Simulation summary

| Formula | Space group | Theory | Result |
|---|---|---|---|
| Ca2RuIrO6 | C2/m | r²SCAN | average spin moment ms per Ru site including the moments it induces 1.74 μB; average spin moment ms per Ir site including the moments it induces 0.76 μB |
| LaGdCu2O2Te2 | P4mm | r²SCAN | average spin moment ms per Gd site including the moments it induces 7 μB |